Computed values

- cubic Ag [#225], substrate-free layer, 1.19 nm thick, parallel to the (111) plane, slab of 5 atomic layers, ordered O adlayer (6.9 atoms/nm²) on the top surface: RPBE on rescaled r2SCAN geometries (remark: not checked against measurements) adsorption energy per O atom relative to ½ O2 (negative = bound, no ZPE) 0.22 eV